Simulation summary

amorphous InGaZnO₄, Zn atom (bonded to 4 O; 3.44 Å from the defect) at interstitial H (charge -1; as H on metal; nearest metals Zn at 1.6 Å, Zn at 1.7 Å, Zn at 3.0 Å, Ga at 3.1 Å and Zn at 3.2 Å) by HSE06 on r²SCAN geometries (remark: such values missed their lab check; a learned potential made the glass; usually not the lowest form at this charge) → C_Q(⁶⁷Zn) -20.1 MHz